DFT-HSE06 run on orthorhombic Cr5B2P in Fmmm, Mo_{Cr} (9-fold site), site fraction 1/20 (remark: doubtful: it includes the strain energy of another functional's geometry) finished: substitution energy = -0.78 eV
DFT-HSE06 run on monoclinic Al13Ge2P10Sb5 in C2, two solute atoms far from each other finished: theoretical gap between filled and empty levels = 0.608 eV
MS1 run on AgSbSe3 in C2/m, (100) surface, 13.6 Å film finished: density of states within about 0.2 eV of the Fermi level = 0.510 states/eV per atom
SevenNet-0 (machine-learned potential) run on hexagonal Zr6FeAl2 in P-62m, neutral Fe_{Al}, 27-atom cell, chemical potentials of the pure elements finished: formation energy = 0.77 eV
MACE-MPA-0 (machine-learned potential) run on tetragonal ordered Mg0.2Cd0.4Hg0.4Se in I-4m2 finished: volume = 30.0 Å³ per atom
HSE06+D3(BJ) run on triclinic TeI4 (tellurium(IV) iodide) in P-1, neutral Vac_{I} (site 4 of 4), supercell size: 30 atoms (remark: doubtful) finished: theoretical widest gap near the Fermi level = 1.016 eV, theoretical gap between filled and empty levels = 1.016 eV
DFT-r2SCAN run on Ba5Au2O8 in I4/mmm finished: volume = 17.5 Å³ per atom
PET-MAD-S 1.6+D3(BJ) (machine-learned potential) run on monoclinic Mg4NbSbAs6 in Cm finished: bulk modulus = 52 GPa
TPSS run on cubic ThRu4P12 in Im-3 finished: theoretical gap between filled and empty levels = 0.042 eV
DFT-HSE06 run on cubic YFeF6 in Fm-3m finished: largest spin moment on one atom = 4.298 μB
DFT-r2SCAN run on tetragonal Mo5Al3 in I4/mcm, (001) face, t_film = 6.6 Å finished: mean distance to the nearest neighbour = 2.604 Å, distance between the film's outermost nuclei = 4.947 Å, shortest distance between two atoms = 2.456 Å
r2SCAN+rVV10 run on AgCoCl3, neutral Cl vacancy (site 1 of 3) in a sheet, 20-atom cell (remark: not the ground state; doubtful) finished: electron affinity = 5.08 eV
DFT-PBEsol run on GdFeO3-type lanthanum titanium trioxide, Ni_{Ti}, site fraction 1/8 (remark: doubtful) finished: density of states within about 0.4 eV of the Fermi level = 0.463 states/eV per atom
DFT-r2SCAN run on orthorhombic GaB4As5 in Imm2, (100) face, t_film = 6.9 Å finished: mean distance to the nearest neighbour = 2.076 Å, distance between the film's outermost nuclei = 5.874 Å, shortest distance between two atoms = 2.013 Å
DFT-PBEsol run on monoclinic K2SrZn2S4 in C2/m, (010) face, t_film = 4.0 Å finished: theoretical smallest direct gap = 2.550 eV
AM05 run on triclinic CsTiSeS2 in P-1, (100) face, t_film = 16.1 Å (remark: doubtful: it includes the strain energy of another functional's geometry) finished: surface energy = 0.26 J/m²